Computed values

crystal; system; method; remark; result
short-circuited stack of SrO-terminated SrRuO3(001) bottom electrode, tetragonal P4mm PbTiO3 (001) film and Pd(001) top electrode; 17 cation planes thick, ending in TiO2, cubic perovskite SrRuO3 and fcc Pd strained to fit the film, abrupt single-domain model, polarized toward the top interface, planes counted from the interface that the polarization points away from; r2SCAN+rVV10; not checked against measurements; "mean cation Bader charge in cation plane 7 2.32 e; mean cation Bader charge in cation plane 8 1.44 e; mean cation Bader charge in cation plane 9 2.32 e; mean cation Bader charge in cation plane 10 1.44 e; mean cation Bader charge in cation plane 11 2.32 e; mean cation Bader charge in cation plane 12 1.44 e"
tetragonal KNbO3(001) thin film (space group P4mm) with iron (001) top and bottom electrodes shorted together; 17 cation planes thick, ending in KO, bcc Fe strained to fit the film, abrupt single-domain model, planes counted from the interface that the polarization points away from; r2SCAN+rVV10; not checked against measurements; "mean cation Bader charge in cation plane 7 0.83 e; mean cation Bader charge in cation plane 8 2.87 e; mean cation Bader charge in cation plane 9 0.83 e; mean cation Bader charge in cation plane 10 2.87 e; mean cation Bader charge in cation plane 11 0.83 e; mean cation Bader charge in cation plane 12 2.87 e"
parallel-plate capacitor of wurtzite-type ZnO(0001) with both Cu(111) plates grounded; 8 cation planes thick, fcc Cu strained to fit the film, abrupt single-domain model, planes counted from the interface that the polarization points away from; r2SCAN+rVV10; not checked against measurements; "mean cation Bader charge in cation plane 7 1.26 e; mean cation Bader charge in cation plane 8 1.05 e"
short-circuited CoSi2/o-Hf0.5Zr0.5O2/CoSi2 heterostructure (polar Pca2_1 phase, Si-terminated electrodes, all layers (001)-oriented); 8 cation planes thick, ordered alloy, fluorite-type CoSi2 strained to fit the film, abrupt single-domain model, polarization counted from cubic fluorite, with 1/2 O removed for each outermost cation at its top interface, polarized toward the top interface, planes counted from the interface that the polarization points away from; r2SCAN+rVV10; "not checked against measurements; the electrode is strained by up to 5.1%"; "mean cation Bader charge in cation plane 7 2.66 e; mean cation Bader charge in cation plane 8 2.14 e"
WZ ZnO(0001) between W-terminated WN(0001) plates with no voltage across them; 8 cation planes thick, NiAs-type WN strained to fit the film, single domain, planes counted from the interface that the polarization points away from; r2SCAN+rVV10; "not checked against measurements; an interface reacted"; "mean cation Bader charge in cation plane 7 1.25 e; mean cation Bader charge in cation plane 8 0.63 e"
shorted parallel-plate capacitor made of (0001)-oriented WZ Al0.67Sc0.33N and (111)-oriented, tantalum-terminated TaN electrodes; 8 cation planes thick, ordered alloy with zigzag chains of the rarer cation, rock-salt TaN strained to fit the film, abrupt single-domain model, polarized from bottom to top, with one N vacancy in the outermost layer at the bottom interface, one per 55 Å², neutral cell, planes counted from the interface that the polarization points away from; r2SCAN+rVV10; "not checked against measurements; the electrode is strained by up to 5.4%; an electrode reconstructed"; "mean cation Bader charge in cation plane 7 2.22 e; mean cation Bader charge in cation plane 8 1.69 e"
a shorted capacitor of wurtzite AlN (0001) between Al(111) electrodes; 8 cation planes thick, fcc Al strained to fit the film, abrupt single-domain model, polarized from bottom to top, with one N vacancy in the layer of cation plane 3 from the bottom, one per 58 Å², neutral cell, planes counted from the interface that the polarization points away from; r2SCAN+rVV10; "not checked against measurements; an electrode reconstructed"; "mean cation Bader charge in cation plane 7 2.40 e; mean cation Bader charge in cation plane 8 2.10 e"
parallel-plate capacitor of wurtzite-type Al0.86Sc0.14N(0001) with both Ir(111) plates grounded; 8 cation planes thick, ordered alloy with zigzag chains of the rarer cation, fcc Ir strained to fit the film, abrupt single-domain model, planes counted from the interface that the polarization points away from; r2SCAN+rVV10; not checked against measurements; "mean cation Bader charge in cation plane 7 2.32 e; mean cation Bader charge in cation plane 8 2.26 e"
short-circuited TiN(111)/ZrO2(001)/TiN(111) capacitor with a polar Pca2_1 film and Ti-terminated electrodes; 8 cation planes thick, rock-salt TiN strained to fit the film, abrupt single-domain model, polarization counted from cubic fluorite, with 1 O added for each outermost cation at its top interface, polarized toward the top interface, planes counted from the interface that the polarization points away from; r2SCAN+rVV10; not checked against measurements; "mean cation Bader charge in cation plane 7 2.64 e; mean cation Bader charge in cation plane 8 2.49 e"
parallel-plate capacitor of wurtzite-type AlN(0001) with both Pt(111) plates grounded; 8 cation planes thick, fcc Pt strained to fit the film, abrupt single-domain model, with 1/3 N removed for each outermost cation at its top interface, polarized toward the top interface, planes counted from the interface that the polarization points away from; r2SCAN+rVV10; "not checked against measurements; an electrode reconstructed"; "mean cation Bader charge in cation plane 7 2.35 e; mean cation Bader charge in cation plane 8 2.26 e"